DFT results

When Ti3HfSi4 (Pmmm) (on the lattice of Ti3VSi4) is calculated with DFT (PBEsol), the mean distance to the closest neighbouring atom is 2.550 Å and the ⟨d⟩ from the Hf site to its 12 NNs is 2.728 Å.
We ran DFT (PBEsol) on C1 Hf1 Mo1 N1 (P3m1, no. 156) (under biaxial strain of +3% in the (0001) plane, other dimensions fixed) and found that its mean distance to the closest neighbouring atom is 2.223 Å, its smallest first-neighbour distance of molybdenum is 2.184 Å and its maximum first-shell bond length around molybdenum is 2.230 Å.
When In (Pm-3m) is calculated with DFT (PBEsol), the mean distance to the closest neighbouring atom is 3.011 Å, the unit-cell parameter a is 3.011 Å and the ⟨d⟩ from the In site to its 6 NNs is 3.011 Å.
We ran PBE+D3(BJ) on S1 Sn1 Te1 (P21/m, no. 11) (under biaxial strain of +3% in the (010) plane, other dimensions fixed) and found that its mean distance to the closest neighbouring atom is 2.745 Å, its smallest first-neighbour distance of tin is 2.632 Å and its maximum first-shell bond length around tin is 2.983 Å.